According to derived from AMSET without the carriers' screening of phonons (r2SCAN's bands fitted to HSE06's, with spin-orbit coupling), and from the phonons' Boltzmann equation (r2SCAN+rVV10), the thallium lanthanum selenide TlLaSe2 (space group Fd-3m, No. 227) (temperature: 300) has a ZT_max (p-type, T = 600 K, κ_ph scaled from 300 K) of 0.51.